Within r²SCAN+rVV10, rhombohedral La4P2Te (space group R-3m, No. 166) is found to have a La 5d orbital occupancy per atom of 2.1, a La 4f orbital occupancy per atom of 0.1, a normalized first moment of the occupied La 4f projected density of states about E_F of -2.07 eV, a P 3p orbital occupancy per atom of 3.7, a normalized first moment of the occupied P 3p projected density of states about E_F of -2.64 eV and a Te 5s orbital occupancy per atom of 1.6.
Within r2SCAN, Rb2Cr2NpS6 (space group C2/m) is found to have a m*_h,b of 4.9 mₑ and a hole effective mass along [100] of 8.1 mₑ.
Within r2SCAN, rhombohedral Sc4RuCu2Zn (space group R-3m, No. 166) is found to have an average partial charge on scandium by Bader partitioning of 1.49 e, an average partial charge on ruthenium by Bader partitioning of -2.09 e, an average partial charge on copper by Bader partitioning of -1.28 e and an average partial charge on zinc by Bader partitioning of -1.30 e.
triclinic LiCuP3O9 (space group P-1, No. 2) was studied in HSE06, where its computed minimum vertical gap between the valence and conduction bands equals 4.59 eV.
monoclinic PtCu3Zn6 (space group P21/m, No. 11) was studied in r2SCAN, where its resistivity–mean free path product along the worst axis equals 16.6 ×10⁻¹⁶ Ω m².
Within HSE06, triclinic CuHgF3 (space group P-1, No. 2) is found to have a computed E_gap of 3.5 eV.
Within r2SCAN, La2FePt3Si4 (space group P-4m2) is found to have an absolute value of the spin moment μ_S at the Fe site (SOC included) of 2.67 Bohr magnetons.
Within r²SCAN+rVV10, VTe2 (space group P63/mmc) is found to have a mean V Bader volume of 11.6 Å³ and a mean Te Bader volume of 32.7 Å³.